DFT results

| compound | symmetry | system | functional | result |
|---|---|---|---|---|
| marcasite FeS2 | Pnnm | at 600 K | r²SCAN | 50% thermal conductivity accumulation frequency at 100 nm grain size 202 cm-1; 90% thermal conductivity accumulation frequency at 100 nm grain size 308 cm-1 |
| Sr$_{2}$Ag(PO$_{4}$)$_{2}$ | #12 | - | r²SCAN | magnetic moment per atom 0.00 μ_B/atom |